First-principles data

gas-phase dissociative electron attachment e⁻ + SiMe2(NHSiMe3) → SiMe2 + NHSiMe3⁻; ωB97M-V//ωB97X-D3(BJ) (remark: not checked against measurements); thermochemical threshold energy at 0 K: 1.81 eV
dissociative electron attachment to gas-phase Sn(SH)₂ forming SH⁻ and Sn(SH); ωB97M-V//ωB97X-D3(BJ) (remark: not checked against measurements); thermochemical threshold energy at 0 K: 0.81 eV
reaction MgHCl(g) + e⁻ → MgH⁺(g) + Cl⁻(g) + e⁻; CCSD(T)//ωB97X-D3(BJ) (remark: not checked against measurements); thermochemical threshold energy at 0 K: 8.29 eV
gas-phase reaction e + AlF₂ → AlF + F⁺ + 2e; B2GP-PLYP-D3(BJ)//ωB97X-D3(BJ) (remark: not checked against measurements); thermochemical threshold energy at 0 K: 21.92 eV
the gas-phase dissociative electron attachment e⁻ + ScCp → Sc + Cp⁻; PBE0-D3(BJ)//ωB97X-D3(BJ) (remark: not checked against measurements); thermochemical threshold energy at 0 K: 2.04 eV
gas-phase dissociative ionization e⁻ + BeMe2 → BeMe + CH3⁺ + 2 e⁻; r2SCAN-D4//ωB97X-D3(BJ) (remark: not checked against measurements); thermochemical threshold energy at 0 K: 13.83 eV
gas-phase dissociative electron attachment e⁻ + SiEtF3 → SiEtF2 + F⁻; CCSD(T)//ωB97X-D3(BJ) (remark: not checked against measurements); thermochemical threshold energy at 0 K: 3.75 eV
gas-phase ion-pair formation e⁻ + Rh(acac)(C2H4)2 → Rh(C2H4)2⁺ + acac⁻ + e⁻, acac: acetylacetonato; ωB97M-V//ωB97X-D3(BJ) (remark: not checked against measurements; a ground state's spin is unsure); thermochemical threshold energy at 0 K: 7.87 eV
reaction OsO₃(g) + e⁻ → OsO₂⁺(g) + O⁻(g) + e⁻; PBE0-D3(BJ)//ωB97X-D3(BJ) (remark: not checked against measurements); thermochemical threshold energy at 0 K: 14.59 eV
dissociative electron capture by gaseous HfF₂Cl₂ to give HfFCl₂⁻ and atomic fluorine; PBE0-D3(BJ)//ωB97X-D3(BJ) (remark: not checked against measurements); thermochemical threshold energy at 0 K: 5.53 eV
gas-phase ion-pair formation e⁻ + cyclohexene → C6H9⁺ (SMILES [CH]1C=CCCC1) + H⁻ + e⁻; B2GP-PLYP-D3(BJ)//ωB97X-D3(BJ) (remark: not checked against measurements); thermochemical threshold energy at 0 K: 9.85 eV
the gas-phase ion-pair formation e⁻ + Si(CH2tBu)F3 → SiF3⁻ + CH2tBu⁺ (rearranged) + e⁻; r2SCAN-D4//ωB97X-D3(BJ) (remark: not checked against measurements); thermochemical threshold energy at 0 K: 8.21 eV